First-principles data

| Formula | Space group | Case | Theory | Remark | Result |
|---|---|---|---|---|---|
| TiSi2 | Fddd | free-standing 1.24 nm thick (010) film, with a the shortest axis and c the longest, 18 atomic layers, both faces Si-terminated and cut 0.72 Å above the next Ti layer, with 4.9 N atoms/nm² adsorbed in an ordered layer on the top face | RPBE on rescaled r2SCAN geometries | not checked against measurements; partly reconstructed from the ideal cut | [E(slab + n N) − E(slab) − (n/2) E(N2)]/n without ZPE -0.24 eV |
| Ga7AlAs8 | F-43m | interstitial Ag, an ordered alloy | DD-RSH-CAM | a lower state may be missing; this method missed its lab check | most positive thermodynamically stable charge state 1 e; lower limit of the stable charge states 0.00 e |
| Nb2N | P-31m, No. 162 | Ta in an interstitial position | r²SCAN | not checked against measurements; a lower, disordered structure isn't counted; it pushes an atom of Nb off its site | heat of solution of Ta from bulk tantalum 7.85 eV |
| SiI-elimination step cyclo[CH(SiI)CHCHCHCH]* → (Cp)* + SiI* on a Mo/Si-terminated tetragonal MoSi2(110) slab | - | - | RPBE//rev-vdW-DF2 | not checked against measurements | surface reaction energy ΔE, each adsorbate in its own cell 0.15 eV |
| bare Ir(111) surface | - | C atom (in CH3; bonded to 3 H, and to Ir of the surface) of the adsorbed product of the step AlMe2(OiPr) → AlMe(OiPr)* + Me*, adsorbed at an areal density of 0.98/nm² | PBEsol ΔSCF on r2SCAN+rVV10 geometries | its lab check passed, but had no case like this; the product may have lower forms | EB(C 1s) (EF = 0, calibrated to one experimental line) 282.82 eV |
| θ-Al2O3 | - | pair made of Hf substituting for Al and Mg substituting for Al, charge -1, spin 1/2, on the Al site with 6 O at a mean 1.93 Å and the Al site with 6 O at a mean 1.93 Å, about C1 symmetry, nucleus: Al with 4 O at 1.75 to 1.79 Å, 3.0 Å from the atom with the most spin | DD-PBE0 on HSE06 geometries | the isotropic part lacks core polarization | a_iso(²⁷Al) 12.9 MHz; ²⁷Al anisotropic hyperfine constant b (A∥ = a + 2b) 6.00 MHz |
| gaseous Te(NH2)(NHtBu) | - | name: amido(tert-butylamido)tellurium | ωB97X-D3(BJ) | - | Hirshfeld charge q(Te) 0.21 e; q_Hirshfeld(NH2 ligand) -0.11 e; Hirshfeld group charge of t-BuNH -0.10 e |
| amorphous indium gallium zinc oxide with an atomic ratio of In:Ga:Zn = 5:1:6 | - | hydroxyl's O at an O vacancy holding two H (charge +2) | r2SCAN ΔSCF | a learned potential made the glass; without the cell's charged background, about 0.2 eV higher per unit of positive charge; some sites include a lasting rearrangement of the glass | avg. ΔBE(O 1s) (7 sites, vs. mean O BE of the defect-free film) 1.32 eV; O 1s core-level binding energy shift relative to the O average in the defect-free film (minimum over 7 sites) 0.90 eV; O 1s BE shift vs. the defect-free film's O mean (highest of 7 sites) 1.71 eV |
| amorphous GeS2 | - | reaction Ge-S + NH3 → Ge-NH2 + H-S of one molecule with one Ge-S bond, at one 2.15 Å bond picked for a low transition state, with the attacked Ge bonded to 3 S, and the leaving S to 2 Ge at an angle of 105° to the bond | r2SCAN+rVV10 | not checked against measurements; a learned potential made the glass | pre-reactive complex energy relative to the separated reactants (free molecule and empty glass) -1.96 eV |
| monoclinic HfO2 | P21/c, No. 14 | Cd substituting for Hf, charge state 0 | r²SCAN | such values missed their lab check, which had only other elements | ΔEB(Hf 4f) w.r.t. perfect bulk (initial-state approx., 1 atom, 5.4 Å from defect center) 0.24 eV |
| HfZrO4 | Pc, No. 7 | Y substituting for Zr, polar orthorhombic phase, Hf and Zr in alternate (001) planes, charge +1, spin 1, about C1 symmetry, nucleus: O with 2 Hf at 2.08 to 2.13 Å, 1 Zr at 2.20 Å and 1 Y at 3.04 Å, 4.61 Å from the atom with the most spin | PBEsol on HSE06 geometries | a lower, rearranged state exists | Fermi contact hyperfine coupling a_iso of ¹⁷O -2.81 MHz; axial component of the ¹⁷O hyperfine tensor, (A∥ − A_iso)/2 -5.79 MHz; ¹⁷O CQ 0.74 MHz; Voronoi atomic spin population ρ 0.074 electrons |
| metal-ferroelectric-metal stack of (001)-oriented Pca2_1 Hf0.5Zr0.5O2 and Cu(001) electrodes at zero bias | - | 8 cation layers thick, ordered alloy, fcc Cu strained to match the film, abrupt interfaces, single domain, polarization relative to cubic fluorite | LDA on r2SCAN+rVV10 geometries | not checked against measurements | through-thickness electric field in the film (positive along P, negative against it) 1.8 MV/cm |
| In-Zn-O in the amorphous phase (In:Zn at. ratio 5:1) | - | In atom (bonded to 5 O at 2.04 to 2.23 Å), quenched, defect-free, sample ID 4 | LAK on r2SCAN geometries | such values missed their lab check, which had only other elements; a learned potential made the glass; the sign means little, as η is near 1 | ¹¹⁵In quadrupolar coupling constant C_Q -325 MHz |
| Al(CH3)3 adsorbed on Al-terminated Al3Ti(110) precovered with 3.6 CH3CH(CH3)O per nm² | - | 1.4 nm² cell | rev-vdW-DF2 | an adsorbed state may be short-lived | Bader charge on the adsorbate (net) -0.01 e; work-function difference between the surface with and without the adsorbate 0.14 eV; highest harmonic wavenumber of the adsorbate 3009 cm⁻¹ |
| amorphous indium gallium zinc oxide with an atomic ratio of In:Ga:Zn = 1:3:6 | - | Ga atom (bonded to 4 O; 3.82 Å from the defect) at interstitial H (charge -1; as H on metal; nearest metals Zn at 1.6 Å, Zn at 1.8 Å, Zn at 2.6 Å, Ga at 2.9 Å and Ga at 3.4 Å) | LAK on r2SCAN geometries | such values missed their lab check; a learned potential made the glass; usually not the lowest form at this charge; includes a lasting rearrangement of the glass | quadrupole interaction constant C_Q of the ⁷¹Ga nucleus -21.4 MHz |
| 2×1-reconstructed (100) face of silicon with one hydrogen atom chemisorbed on every dimer atom | - | band of the bend of CH bonded to two C and Ru (mixed with the C-C stretch of CH bonded to two C and Ru; the 4th highest in wavenumber of 6 such; 2 modes per cell) at the reacting site after the step Si-H* + RuCp2 → Si-Ru(C5H5)* + CpH, 1.2 nm² supercell | GGA-PBEsol | not checked against measurements; the product may have lower forms | surface-normal component of the infrared intensity per cell 2.1 km/mol |